Calculated properties

crystal, symmetry, case, method, remark, hole conductivity effective mass (directional harmonic mean) [m0]
CuNCO, P21/m, -, LDA, doubtful, 1.494
ordered K0.5Na0.5SrCl3, R3, +0.75% [11-20] uniaxial strain, GGA-PBEsol, doubtful, 1.534